First-principles data

At the r2SCAN level, Al3IrPt2 [P4/mmm, tetragonal] shows a plasma frequency of 5.97 eV, a rms Fermi velocity of 7.86 ×10⁵ m/s, a resistivity times mean free path of 12.2 ×10⁻¹⁶ Ω m², a lowest plasma frequency of 4.88 eV, a highest plasma frequency of 7.69 eV and a resistivity times mean free path along best axis of 9.37 ×10⁻¹⁶ Ω m². At the r2SCAN level, Al2Mg2Sr [I4/mmm, tetragonal] shows a plasma frequency of 4.87 eV, a rms Fermi velocity of 6.83 ×10⁵ m/s, a resistivity times mean free path of 15.0 ×10⁻¹⁶ Ω m², a lowest plasma frequency of 4.63 eV, a highest plasma frequency of 5.33 eV and a resistivity times mean free path along best axis of 12.3 ×10⁻¹⁶ Ω m².